## Ca2MgTe3 (Cc)
r2SCAN meta-GGA results
mean distance from the Te site to its 4 nearest neighbours: 2.980 Å